{"formula": "orthorhombic K2RbCl3", "sg": "Immm", "xc": "PET-MAD-S 1.6 (machine-learned potential)", "formation energy [eV/atom]": -2.25}
{"formula": "Cs2BaSrTe2F2", "sg": "P4mm", "xc": "SCAN0", "remark": "doubtful: the cell and its end members may not have kept one structure", "energy of mixing from CsBaTeF and CsSrTeF in the P4/nmm structure [meV/atom]": 5.047}
{"formula": "(11-20) rhombohedral ZnCu2PdY4 surface", "sg": "R-3m", "case": "t_film = 12.2 Å", "xc": "HSE06", "remark": "doubtful: it includes the strain energy of another functional's geometry", "surface energy [J/m2]": 1.13}
{"formula": "(100) tetragonal IrBa2O4 surface", "sg": "I4/mmm", "case": "t_film = 6.0 Å", "xc": "HSE03", "density of states within about 0.2 eV of the Fermi level [states/eV per atom]": 0.460}